Relaxed structures from a DFT study of the reaction N-H* + AlH3(NEtMe2) → N-AlH2(NEtMe2)* + H2 (first ligand exchange) on AlN(10-10), with one NH2 on each top Al and one H on each top N

They can include metastable forms, forms that only their symmetry keeps from distorting, and reference structures, such as a clean host or a free molecule. Many lattices were held, and may come from another functional. Learned potentials proposed many of the starting structures, and made any amorphous part.

A slab (49 Al, 4 C, 48 H and 61 N atoms), relaxed in r2SCAN+rVV10 with the first 72 atoms held:
162
Lattice="10.556 0 0 -4.6852 8.7729 0 0 0 32.5" pbc="T T F"
H 1.182 0.505 6
H 3.919 1.971 6
H 6.657 3.428 6
H -1.161 4.895 6
H 1.577 6.352 6
H 4.315 7.818 6
H 2.739 0.37 6.476
H 5.476 1.83 6.475
H 8.215 3.294 6.476
H 0.396 4.754 6.476
H 3.135 6.218 6.476
H 5.872 7.679 6.476
N 1.778 0.233 6.77
N 4.515 1.695 6.77
N 7.253 3.156 6.771
N -0.566 4.62 6.77
N 2.173 6.081 6.771
N 4.91 7.544 6.77
H 8.093 1.277 7.665
H 0.274 2.738 7.665
H 3.012 4.201 7.665
H 5.75 5.662 7.665
H -2.068 7.125 7.665
H 0.67 8.586 7.665
Al 1.391 0.721 8.49
Al 4.128 2.183 8.49
Al 6.866 3.645 8.49
Al -0.952 5.107 8.49
Al 1.786 6.569 8.49
Al 4.524 8.031 8.49
N 8.298 0.921 8.607
N 0.48 2.384 8.607
N 3.218 3.846 8.607
N 5.956 5.308 8.607
N -1.863 6.77 8.607
N 0.875 8.232 8.607
N 3.023 0.95 9.423
N 5.761 2.412 9.423
N -2.057 3.875 9.423
N 0.681 5.337 9.423
N 3.418 6.799 9.423
N -4.4 8.261 9.423
Al 6.633 0.752 9.457
Al 9.371 2.214 9.457
Al 1.553 3.676 9.457
Al 4.29 5.138 9.457
Al 7.028 6.6 9.457
Al -0.79 8.062 9.457
Al 0.003 0.001 11.213
N 6.924 0.212 11.232
Al 2.741 1.463 11.213
N -0.894 1.674 11.232
Al 5.479 2.925 11.213
N 1.843 3.136 11.232
Al -2.339 4.387 11.213
N 4.581 4.598 11.232
Al 0.398 5.849 11.213
N -3.237 6.06 11.232
Al 3.136 7.311 11.213
N -0.499 7.522 11.232
Al 5.278 0.001 12.131
N 1.648 0.213 12.116
Al 8.016 1.463 12.131
N 4.386 1.676 12.116
Al 0.198 2.925 12.131
N 7.124 3.138 12.116
Al 2.936 4.387 12.131
N -0.694 4.6 12.116
Al 5.673 5.849 12.131
N 2.043 6.062 12.116
Al -2.145 7.311 12.131
N 4.781 7.524 12.116
Al 1.372 0.732 13.908
N 8.294 0.945 13.917
Al 4.109 2.193 13.906
N 0.475 2.404 13.92
Al 6.844 3.655 13.907
N 3.215 3.866 13.917
Al -0.974 5.119 13.904
N 5.953 5.329 13.92
Al 1.766 6.579 13.905
N -1.869 6.793 13.918
Al 4.504 8.044 13.905
N 0.871 8.254 13.921
Al 6.652 0.729 14.819
N 3.021 0.943 14.812
Al 9.383 2.194 14.819
N 5.752 2.402 14.812
Al 1.566 3.658 14.812
N -2.066 3.868 14.805
Al 4.304 5.121 14.813
N 0.67 5.328 14.792
Al -3.512 6.582 14.82
N 3.415 6.795 14.793
Al -0.776 8.037 14.819
N -4.405 8.256 14.805
Al 10.536 0.023 16.579
N 6.934 0.218 16.608
Al 2.734 1.48 16.589
N 9.653 1.674 16.609
Al 5.465 2.938 16.589
N 1.853 3.133 16.604
Al -2.349 4.418 16.578
N 4.582 4.591 16.604
Al 0.417 5.876 16.581
N -3.231 6.07 16.612
Al 3.1 7.309 16.582
N -0.509 7.518 16.608
N 1.644 0.203 17.432
N 7.134 3.134 17.43
N -0.679 4.579 17.398
N 2.033 6.078 17.435
N 4.787 7.498 17.399
Al 8.015 1.455 17.544
N 4.411 1.626 17.464
Al 0.209 2.903 17.517
Al 2.91 4.438 17.463
Al 5.686 5.828 17.522
Al -2.136 7.309 17.548
Al 0.63 8.703 17.519
H 1.499 0.572 18.38
H 4.24 1.948 18.421
H 6.907 3.464 18.378
H -0.751 4.87 18.38
H 4.586 7.716 18.381
N 8.083 1.082 19.327
N 0.482 2.426 19.27
N 2.974 4.304 19.329
N 5.937 5.33 19.273
N -1.862 7.047 19.331
N 0.961 8.097 19.273
Al 1.928 6.273 19.412
H -0.187 1.74 19.611
H 6.874 5.527 19.617
H 6.218 0.042 19.724
H 8.259 0.174 19.745
H 2.459 3.509 19.704
H 3.907 4.296 19.734
H 0.058 8.033 19.748
H 0.545 5.458 19.795
H -1.194 6.408 19.751
H 3.389 6.945 19.783
H 0.436 3.208 19.92
H 5.294 5.762 19.932
H 8.251 1.805 20.015
H -2.553 7.312 20.021
H 1.527 3.937 21.589
H 1.993 8.694 21.813
H 3.532 7.822 21.923
N 1.833 6.603 21.983
H -0.032 7.541 22.022
H 3.549 5.453 22.09
H -0.095 5.779 22.115
C 2.506 7.86 22.296
C 0.452 6.66 22.45
C 1.894 4.164 22.589
C 2.591 5.511 22.619
H 2.6 3.381 22.878
H 1.052 4.124 23.283
H 2.527 8.043 23.384
H 0.391 6.732 23.55
H 2.816 5.783 23.667

A slab (49 Al, 4 C, 48 H and 61 N atoms), relaxed in r2SCAN+rVV10 with the first 72 atoms held:
162
Lattice="10.556 0 0 -4.6852 8.7729 0 0 0 32.5" pbc="T T F"
H 1.182 0.505 6
H 3.919 1.971 6
H 6.657 3.428 6
H -1.161 4.895 6
H 1.577 6.352 6
H 4.315 7.818 6
H 2.739 0.37 6.476
H 5.476 1.83 6.475
H 8.215 3.294 6.476
H 0.396 4.754 6.476
H 3.135 6.218 6.476
H 5.872 7.679 6.476
N 1.778 0.233 6.77
N 4.515 1.695 6.77
N 7.253 3.156 6.771
N -0.566 4.62 6.77
N 2.173 6.081 6.771
N 4.91 7.544 6.77
H 8.093 1.277 7.665
H 0.274 2.738 7.665
H 3.012 4.201 7.665
H 5.75 5.662 7.665
H -2.068 7.125 7.665
H 0.67 8.586 7.665
Al 1.391 0.721 8.49
Al 4.128 2.183 8.49
Al 6.866 3.645 8.49
Al -0.952 5.107 8.49
Al 1.786 6.569 8.49
Al 4.524 8.031 8.49
N 8.298 0.921 8.607
N 0.48 2.384 8.607
N 3.218 3.846 8.607
N 5.956 5.308 8.607
N -1.863 6.77 8.607
N 0.875 8.232 8.607
N 3.023 0.95 9.423
N 5.761 2.412 9.423
N -2.057 3.875 9.423
N 0.681 5.337 9.423
N 3.418 6.799 9.423
N -4.4 8.261 9.423
Al 6.633 0.752 9.457
Al 9.371 2.214 9.457
Al 1.553 3.676 9.457
Al 4.29 5.138 9.457
Al 7.028 6.6 9.457
Al -0.79 8.062 9.457
Al 0.003 0.001 11.213
N 6.924 0.212 11.232
Al 2.741 1.463 11.213
N -0.894 1.674 11.232
Al 5.479 2.925 11.213
N 1.843 3.136 11.232
Al -2.339 4.387 11.213
N 4.581 4.598 11.232
Al 0.398 5.849 11.213
N -3.237 6.06 11.232
Al 3.136 7.311 11.213
N -0.499 7.522 11.232
Al 5.278 0.001 12.131
N 1.648 0.213 12.116
Al 8.016 1.463 12.131
N 4.386 1.676 12.116
Al 0.198 2.925 12.131
N 7.124 3.138 12.116
Al 2.936 4.387 12.131
N -0.694 4.6 12.116
Al 5.673 5.849 12.131
N 2.043 6.062 12.116
Al -2.145 7.311 12.131
N 4.781 7.524 12.116
Al 1.373 0.733 13.907
N 8.295 0.946 13.917
Al 4.109 2.193 13.906
N 0.475 2.404 13.919
Al 6.845 3.655 13.907
N 3.215 3.866 13.917
Al -0.974 5.119 13.904
N 5.953 5.329 13.92
Al 1.767 6.579 13.904
N -1.869 6.793 13.917
Al 4.505 8.045 13.904
N 0.871 8.255 13.921
Al 6.652 0.73 14.818
N 3.021 0.943 14.811
Al -1.172 2.194 14.819
N 5.752 2.402 14.811
Al 1.565 3.659 14.812
N -2.066 3.868 14.805
Al 4.305 5.122 14.812
N 0.669 5.328 14.791
Al -3.512 6.582 14.82
N 3.416 6.795 14.79
Al -0.776 8.037 14.818
N -4.404 8.257 14.805
Al 10.537 0.024 16.578
N 6.936 0.22 16.605
Al 2.735 1.48 16.588
N 9.654 1.676 16.611
Al 5.465 2.939 16.588
N 1.853 3.133 16.603
Al -2.348 4.419 16.579
N 4.582 4.591 16.604
Al 0.417 5.876 16.58
N -3.23 6.07 16.613
Al 3.101 7.31 16.579
N -0.508 7.519 16.606
N 1.645 0.204 17.431
N 7.132 3.136 17.43
N -0.678 4.578 17.398
N 2.032 6.08 17.43
N 4.788 7.499 17.394
Al 8.015 1.457 17.544
N 4.412 1.625 17.463
Al 0.211 2.904 17.52
Al 2.908 4.441 17.458
Al 5.686 5.83 17.521
Al -2.135 7.31 17.546
Al 0.633 8.703 17.515
H 1.498 0.576 18.378
H 4.239 1.946 18.42
H 6.907 3.463 18.379
H -0.741 4.871 18.379
H 4.577 7.71 18.376
N 8.074 1.092 19.33
N 0.489 2.418 19.272
N 2.981 4.312 19.322
N 5.928 5.342 19.278
N -1.859 7.054 19.331
N 0.961 8.098 19.27
Al 1.934 6.278 19.41
H -0.193 1.747 19.617
H 6.865 5.532 19.625
H 6.208 0.048 19.726
H 8.27 0.187 19.746
H 2.466 3.526 19.717
H 3.922 4.301 19.71
H -1.203 6.4 19.746
H 3.406 6.962 19.729
H 0.049 8.032 19.727
H 0.549 5.44 19.762
H 0.477 3.197 19.927
H 5.286 5.793 19.926
H 8.249 1.82 20.01
H -2.554 7.315 20.017
H 0.014 7.52 21.814
H 2.201 8.572 21.799
H 1.877 4.439 21.91
H 3.458 5.209 21.925
N 1.848 6.509 21.856
H 3.653 7.568 21.929
H -0.103 5.762 21.982
C 0.46 6.644 22.292
C 2.62 7.679 22.269
C 2.451 5.259 22.353
H 0.373 6.771 23.38
H 2.604 7.828 23.358
C 2.523 5.081 23.867
H 3.003 4.125 24.09
H 1.533 5.065 24.329
H 3.114 5.863 24.349

A slab (49 Al, 4 C, 48 H and 61 N atoms), relaxed in r2SCAN+rVV10 with the first 72 atoms held:
162
Lattice="10.556 0 0 -4.6852 8.7729 0 0 0 32.5" pbc="T T F"
H 1.182 0.505 6
H 3.919 1.971 6
H 6.657 3.428 6
H -1.161 4.895 6
H 1.577 6.352 6
H 4.315 7.818 6
H 2.739 0.37 6.476
H 5.476 1.83 6.475
H 8.215 3.294 6.476
H 0.396 4.754 6.476
H 3.135 6.218 6.476
H 5.872 7.679 6.476
N 1.778 0.233 6.77
N 4.515 1.695 6.77
N 7.253 3.156 6.771
N -0.566 4.62 6.77
N 2.173 6.081 6.771
N 4.91 7.544 6.77
H 8.093 1.277 7.665
H 0.274 2.738 7.665
H 3.012 4.201 7.665
H 5.75 5.662 7.665
H -2.068 7.125 7.665
H 0.67 8.586 7.665
Al 1.391 0.721 8.49
Al 4.128 2.183 8.49
Al 6.866 3.645 8.49
Al -0.952 5.107 8.49
Al 1.786 6.569 8.49
Al 4.524 8.031 8.49
N 8.298 0.921 8.607
N 0.48 2.384 8.607
N 3.218 3.846 8.607
N 5.956 5.308 8.607
N -1.863 6.77 8.607
N 0.875 8.232 8.607
N 3.023 0.95 9.423
N 5.761 2.412 9.423
N -2.057 3.875 9.423
N 0.681 5.337 9.423
N 3.418 6.799 9.423
N -4.4 8.261 9.423
Al 6.633 0.752 9.457
Al 9.371 2.214 9.457
Al 1.553 3.676 9.457
Al 4.29 5.138 9.457
Al 7.028 6.6 9.457
Al -0.79 8.062 9.457
Al 0.003 0.001 11.213
N 6.924 0.212 11.232
Al 2.741 1.463 11.213
N -0.894 1.674 11.232
Al 5.479 2.925 11.213
N 1.843 3.136 11.232
Al -2.339 4.387 11.213
N 4.581 4.598 11.232
Al 0.398 5.849 11.213
N -3.237 6.06 11.232
Al 3.136 7.311 11.213
N -0.499 7.522 11.232
Al 5.278 0.001 12.131
N 1.648 0.213 12.116
Al 8.016 1.463 12.131
N 4.386 1.676 12.116
Al 0.198 2.925 12.131
N 7.124 3.138 12.116
Al 2.936 4.387 12.131
N -0.694 4.6 12.116
Al 5.673 5.849 12.131
N 2.043 6.062 12.116
Al -2.145 7.311 12.131
N 4.781 7.524 12.116
Al 1.373 0.733 13.907
N 8.295 0.946 13.917
Al 4.109 2.193 13.906
N 0.475 2.404 13.919
Al 6.845 3.655 13.907
N 3.215 3.866 13.917
Al -0.974 5.119 13.904
N 5.954 5.329 13.92
Al 1.766 6.579 13.904
N -1.869 6.793 13.917
Al 4.504 8.044 13.904
N 0.871 8.254 13.921
Al 6.652 0.73 14.818
N 3.021 0.943 14.812
Al -1.172 2.194 14.819
N 5.752 2.402 14.811
Al 1.565 3.658 14.812
N -2.066 3.868 14.805
Al 4.304 5.122 14.812
N 0.669 5.328 14.792
Al -3.512 6.582 14.82
N 3.416 6.795 14.791
Al -0.775 8.037 14.819
N -4.404 8.256 14.805
Al 10.537 0.024 16.578
N 6.936 0.22 16.607
Al 2.735 1.479 16.588
N 9.654 1.675 16.611
Al 5.465 2.939 16.588
N 1.853 3.133 16.603
Al -2.348 4.418 16.579
N 4.582 4.591 16.604
Al 0.417 5.876 16.581
N -3.229 6.07 16.612
Al 3.101 7.31 16.58
N -0.508 7.519 16.607
N 1.645 0.203 17.43
N 7.133 3.135 17.429
N -0.678 4.578 17.4
N 2.032 6.08 17.432
N 4.789 7.499 17.396
Al 8.015 1.457 17.543
N 4.412 1.626 17.463
Al 0.211 2.903 17.52
Al 2.908 4.44 17.459
Al 5.687 5.829 17.52
Al -2.135 7.31 17.547
Al 0.633 8.703 17.518
H 1.498 0.577 18.377
H 4.239 1.949 18.42
H 6.907 3.462 18.378
H -0.745 4.869 18.381
H 4.581 7.712 18.378
N 8.076 1.093 19.33
N 0.492 2.411 19.27
N 2.983 4.315 19.324
N 5.936 5.333 19.274
N -1.859 7.049 19.331
N 0.962 8.098 19.273
Al 1.938 6.278 19.412
H -0.19 1.739 19.612
H 6.876 5.52 19.615
H 6.21 0.047 19.729
H 8.267 0.187 19.747
H 2.469 3.532 19.724
H 3.924 4.306 19.712
H -1.197 6.402 19.748
H 3.406 6.963 19.742
H 0.053 8.031 19.735
H 0.556 5.444 19.78
H 0.483 3.185 19.93
H 5.301 5.782 19.93
H 8.256 1.821 20.009
H -2.555 7.306 20.018
H 2.185 8.583 21.822
H 1.921 4.447 21.945
H 3.491 5.24 21.935
N 1.861 6.516 21.893
H 0.016 7.504 21.874
H 3.651 7.598 21.945
H -0.08 5.744 22.033
C 0.477 6.631 22.344
C 2.62 7.698 22.293
C 2.49 5.276 22.379
H 0.397 6.75 23.434
H 2.614 7.854 23.382
C 2.589 5.099 23.891
H 3.084 4.149 24.107
H 1.607 5.071 24.37
H 3.178 5.889 24.363

A slab (49 Al, 4 C, 48 H and 61 N atoms), relaxed in r2SCAN+rVV10 with the first 72 atoms held:
162
Lattice="10.556 0 0 -4.6852 8.7729 0 0 0 32.5" pbc="T T F"
H 1.182 0.505 6
H 3.92 1.971 6
H 6.657 3.428 6
H -1.161 4.895 6
H 1.577 6.352 6
H 4.315 7.818 6
H 2.739 0.37 6.476
H 5.476 1.83 6.475
H 8.215 3.294 6.476
H 0.396 4.754 6.476
H 3.135 6.218 6.476
H 5.872 7.679 6.476
N 1.778 0.233 6.77
N 4.515 1.695 6.77
N 7.253 3.156 6.77
N -0.566 4.62 6.77
N 2.173 6.081 6.771
N 4.91 7.544 6.77
H 8.093 1.277 7.665
H 0.274 2.738 7.665
H 3.012 4.201 7.665
H 5.75 5.662 7.665
H -2.068 7.125 7.665
H 0.67 8.586 7.665
Al 1.391 0.721 8.49
Al 4.128 2.183 8.49
Al 6.866 3.645 8.49
Al -0.952 5.107 8.49
Al 1.786 6.569 8.49
Al 4.524 8.031 8.49
N 8.298 0.921 8.608
N 0.48 2.384 8.607
N 3.218 3.846 8.607
N 5.956 5.308 8.607
N -1.863 6.77 8.607
N 0.875 8.232 8.607
N 3.023 0.95 9.423
N 5.761 2.412 9.423
N -2.057 3.875 9.423
N 0.681 5.337 9.423
N 3.418 6.799 9.423
N -4.4 8.261 9.423
Al 6.633 0.752 9.457
Al 9.371 2.214 9.457
Al 1.553 3.676 9.457
Al 4.29 5.138 9.457
Al 7.028 6.6 9.457
Al -0.79 8.062 9.457
Al 0.003 0.001 11.213
N 6.924 0.212 11.232
Al 2.741 1.463 11.213
N -0.894 1.674 11.232
Al 5.479 2.925 11.213
N 1.844 3.136 11.232
Al -2.339 4.387 11.213
N 4.581 4.598 11.232
Al 0.398 5.849 11.213
N -3.237 6.06 11.232
Al 3.136 7.311 11.213
N -0.499 7.522 11.232
Al 5.278 0.001 12.131
N 1.648 0.214 12.116
Al 8.016 1.463 12.131
N 4.386 1.676 12.116
Al 0.198 2.925 12.131
N 7.124 3.138 12.116
Al 2.936 4.387 12.131
N -0.694 4.6 12.116
Al 5.673 5.849 12.131
N 2.043 6.062 12.116
Al -2.145 7.311 12.131
N 4.781 7.524 12.116
Al 1.372 0.732 13.908
N 8.294 0.945 13.917
Al 4.108 2.193 13.906
N 0.475 2.404 13.92
Al 6.844 3.654 13.907
N 3.214 3.866 13.917
Al -0.974 5.119 13.904
N 5.953 5.329 13.92
Al 1.766 6.579 13.904
N -1.869 6.793 13.918
Al 4.504 8.044 13.904
N 0.87 8.254 13.921
Al 6.652 0.73 14.819
N 3.021 0.943 14.812
Al 9.383 2.194 14.819
N 5.752 2.402 14.812
Al 1.565 3.658 14.812
N 8.489 3.867 14.804
Al 4.304 5.121 14.813
N 0.67 5.328 14.791
Al -3.513 6.582 14.82
N 3.416 6.795 14.792
Al -0.776 8.037 14.819
N -4.405 8.256 14.805
Al 10.536 0.023 16.579
N 6.934 0.219 16.608
Al 2.734 1.479 16.588
N 9.652 1.674 16.611
Al 5.464 2.938 16.589
N 1.852 3.132 16.603
Al -2.35 4.417 16.578
N 4.581 4.59 16.604
Al 0.417 5.875 16.58
N -3.232 6.069 16.612
Al 3.101 7.31 16.58
N -0.509 7.518 16.608
N 1.644 0.203 17.43
N 7.132 3.134 17.431
N -0.679 4.576 17.393
N 2.034 6.081 17.431
N 4.788 7.498 17.4
Al 8.014 1.455 17.545
N 4.411 1.625 17.464
Al 0.209 2.902 17.519
Al 2.907 4.439 17.46
Al 5.685 5.827 17.521
Al -2.138 7.309 17.545
Al 0.631 8.702 17.52
H 1.497 0.575 18.377
H 4.238 1.949 18.42
H 6.905 3.463 18.378
H -0.736 4.869 18.375
H 4.585 7.718 18.381
N 8.082 1.08 19.328
N 0.483 2.413 19.271
N 2.968 4.306 19.325
N 5.933 5.326 19.274
N -1.868 7.054 19.332
N 0.95 8.092 19.276
Al 1.914 6.267 19.409
H -0.205 1.745 19.61
H 6.871 5.515 19.618
H 6.201 0.032 19.741
H 8.246 0.169 19.743
H 2.455 3.517 19.712
H 3.905 4.3 19.724
H 0.528 5.428 19.713
H -1.222 6.388 19.744
H 0.04 8.025 19.737
H 3.377 6.949 19.788
H 0.471 3.191 19.928
H 5.295 5.772 19.93
H 8.232 1.8 20.023
H -2.577 7.299 20.011
H -0.014 5.37 21.844
H -0.208 7.112 21.832
H 3.288 7.859 21.845
H 3.581 5.438 21.904
N 1.755 6.447 21.882
H 1.66 8.539 22.027
H 2.154 4.396 22.053
C 0.352 6.294 22.301
C 2.317 7.719 22.326
C 2.592 5.348 22.359
H 2.456 7.758 23.417
H 2.711 5.355 23.453
C 0.082 6.285 23.801
H -0.994 6.184 23.97
H 0.57 5.446 24.302
H 0.404 7.209 24.288

A slab (49 Al, 4 C, 48 H and 61 N atoms), relaxed in r2SCAN+rVV10 with the first 72 atoms held:
162
Lattice="10.556 0 0 -4.6852 8.7729 0 0 0 32.5" pbc="T T F"
H 1.182 0.505 6
H 3.919 1.971 6
H 6.657 3.428 6
H -1.161 4.895 6
H 1.577 6.352 6
H 4.315 7.818 6
H 2.739 0.37 6.476
H 5.476 1.83 6.475
H 8.215 3.294 6.476
H 0.396 4.754 6.476
H 3.135 6.218 6.476
H 5.872 7.679 6.476
N 1.778 0.233 6.77
N 4.515 1.695 6.77
N 7.253 3.156 6.771
N -0.566 4.62 6.77
N 2.173 6.081 6.771
N 4.91 7.544 6.77
H 8.093 1.277 7.665
H 0.274 2.738 7.665
H 3.012 4.201 7.665
H 5.75 5.662 7.665
H -2.068 7.125 7.665
H 0.67 8.586 7.665
Al 1.391 0.721 8.49
Al 4.128 2.183 8.49
Al 6.866 3.645 8.49
Al -0.952 5.107 8.49
Al 1.786 6.569 8.49
Al 4.524 8.031 8.49
N 8.298 0.921 8.607
N 0.48 2.384 8.607
N 3.218 3.846 8.607
N 5.956 5.308 8.607
N -1.863 6.77 8.607
N 0.875 8.232 8.607
N 3.023 0.95 9.423
N 5.761 2.412 9.423
N -2.057 3.875 9.423
N 0.681 5.337 9.423
N 3.418 6.799 9.423
N -4.4 8.261 9.423
Al 6.633 0.752 9.457
Al 9.371 2.214 9.457
Al 1.553 3.676 9.457
Al 4.29 5.138 9.457
Al 7.028 6.6 9.457
Al -0.79 8.062 9.457
Al 0.003 0.001 11.213
N 6.924 0.212 11.232
Al 2.741 1.463 11.213
N -0.894 1.674 11.232
Al 5.479 2.925 11.213
N 1.843 3.136 11.232
Al -2.339 4.387 11.213
N 4.581 4.598 11.232
Al 0.398 5.849 11.213
N -3.237 6.06 11.232
Al 3.136 7.311 11.213
N -0.499 7.522 11.232
Al 5.278 0.001 12.131
N 1.648 0.213 12.116
Al 8.016 1.463 12.131
N 4.386 1.676 12.116
Al 0.198 2.925 12.131
N 7.124 3.138 12.116
Al 2.936 4.387 12.131
N -0.694 4.6 12.116
Al 5.673 5.849 12.131
N 2.043 6.062 12.116
Al -2.145 7.311 12.131
N 4.781 7.524 12.116
Al 1.373 0.733 13.906
N 8.296 0.948 13.916
Al 4.107 2.197 13.904
N 0.48 2.405 13.918
Al 6.84 3.654 13.907
N 3.215 3.869 13.921
Al -0.974 5.12 13.902
N 5.95 5.327 13.923
Al 1.77 6.573 13.912
N -1.872 6.792 13.919
Al 4.501 8.043 13.904
N 0.875 8.252 13.918
Al 6.653 0.727 14.815
N 3.022 0.94 14.803
Al -1.168 2.198 14.808
N 5.751 2.401 14.809
Al 1.568 3.665 14.824
N -2.068 3.87 14.806
Al 4.297 5.125 14.83
N 0.659 5.325 14.79
Al 7.039 6.578 14.814
N 3.42 6.803 14.798
Al -0.769 8.037 14.808
N -4.405 8.252 14.804
Al 10.537 0.028 16.569
N 6.932 0.22 16.606
Al 2.736 1.498 16.574
N -0.895 1.682 16.598
Al 5.45 2.943 16.583
N 1.854 3.14 16.609
Al -2.352 4.408 16.576
N 4.588 4.599 16.62
Al 0.451 5.863 16.596
N -3.23 6.067 16.624
Al 3.078 7.283 16.606
N -0.494 7.515 16.599
N 1.655 0.201 17.413
N 7.123 3.124 17.425
N -0.687 4.571 17.424
N 2.034 6.061 17.434
N 4.783 7.514 17.423
Al 8.026 1.46 17.505
N 4.408 1.624 17.452
Al 0.228 2.895 17.523
Al 5.677 5.835 17.527
Al -2.127 7.33 17.471
Al 0.619 8.73 17.497
Al 2.905 4.459 17.553
H 1.441 0.592 18.345
H 4.136 1.987 18.378
H 6.906 3.496 18.36
H -0.76 4.832 18.408
H 4.601 7.772 18.395
H 1.343 7.227 19.052
N 0.571 2.355 19.232
N 3.296 3.817 19.24
N 8.182 1.093 19.31
N 5.988 5.357 19.28
N -1.832 7.075 19.328
N 0.934 8.152 19.297
H 4.26 3.827 19.549
H 9.081 0.758 19.642
H 1.498 2.543 19.604
H -1.742 6.104 19.619
H 1.758 8.695 19.602
H 6.81 5.676 19.771
H -2.675 7.398 19.806
H 7.969 1.899 19.89
H 5.215 5.418 19.931
H -0.098 2.386 19.988
H 2.731 4.13 20.023
H 5.318 2.011 20.469
Al -0.455 7.96 20.608
H 3.306 0.483 20.836
H 6.277 3.151 21.42
C 5.618 2.28 21.484
H -0.481 6.608 21.503
H 7.219 0.863 21.556
H 2.472 7.407 21.845
H 4.714 2.58 22.016
C 6.351 1.139 22.159
N 0.867 8.676 22.333
C 1.796 7.592 22.684
H 1.23 6.683 22.884
H 6.728 1.453 23.147
H 3.918 0.9 23.207
C 4.591 0.073 23.431
H -0.687 7.934 23.526
H 2.393 7.86 23.568
H 5.114 0.268 24.378
